Computed values

formula	symmetry	theory	remark	highest phonon wavenumber at q = 0 (without LO–TO splitting) [cm^-1]
HfO8Ta2Zr	Pmmm	MACE-MPA-0 (machine-learned potential)	without LO-TO splitting	662